| Compound | Space group | Case | Theory | Computed VBM–CBM gap [eV] |
|---|---|---|---|---|
| MgY2 | Cmcm | (001) surface, 8.1 Å film | HSE06 | 0.00 |